DFT results

## hexagonal HfTaNi6 (#187)
PBEsol results
elastic stiffness coefficient c33: 400.9 GPa
elastic stiffness coefficient c44: 69.18 GPa
Poisson's ratio νH in the Hill approximation: 0.316
vL (polycrystal): 5.377 km s⁻¹
polycrystalline shear wave velocity: 2.788 km s⁻¹
Debye temperature (elastic): 404.2 K

## trigonal CdZn5S4Se2 (#156), applied [0001]–[11-20] shear of +4.5%
HSE06 results
theoretical minimum vertical band gap: 2.433 eV
strain energy: 3.341 meV atom⁻¹
shear stress component: 1.083 GPa

## Cd2MnO3 (P63mc)
PBEsol+DMFT results
remark: not the ground state
highest long-lived on-site d-electron moment in the paramagnetic (PM) phase: 4.826 μB
maximum instantaneous local moment of a d shell: 4.843 μB

## tetragonal BaAl2AgGe (#107)
PBEsol results
elastic stiffness coefficient c33: 97.50 GPa
elastic stiffness coefficient c44: 51.14 GPa
direction-averaged ωp: 3.648 eV
in-plane Drude plasma frequency: 4.346 eV
c-axis Drude plasma frequency: 1.462 eV
directionally averaged resistivity–mean free path product: 26.26 10⁻¹⁶ Ω m²

## monoclinic NiBi2 (#12)
HSE06 results
remark: without LO-TO splitting
highest phonon wavenumber at q = 0 (without LO–TO splitting): 207 cm-1

## trigonal HgAlSF (#156)
PET-MAD-S 1.6+D3(BJ) (machine-learned potential) results
E_f: -1.6 eV/atom

## monoclinic Rb2GeF2Cl4 (#12)
r2SCAN results
remark: without LO-TO splitting
highest phonon wavenumber at q = 0 (without LO–TO splitting): 596 cm-1

## rhombohedral ZrTe2 (#166)
rVV10 results
V/N: 32 Å^3/atom

## cubic SrCaAuP (#216)
MACE-MPA-0 (machine-learned potential) results
wavenumber of the lowest-lying optical phonon at the Brillouin zone centre (negative if imaginary): 84.13 cm-1

## InGa2Sb3 (I-4m2)
PET-MAD-S 1.6+D3(BJ) (machine-learned potential) results
E_f: -0.2 eV/atom

## B1 AlN, applied [110]–[001] shear of +1.2%
GLLB-SC results
theoretical VBM–CBM gap: 7.6 eV
lab value: unstrained AlN (wurtzite, P63mc): band gap = 6.28 eV (300 K)

## trigonal NiCu3In2 (#164), biaxially strained by -1.2% in the (10-10) plane
LDA (VWN) results
D(E) averaged from about 0.2 eV below to about 0.2 eV above EF: 0.326 states/eV per atom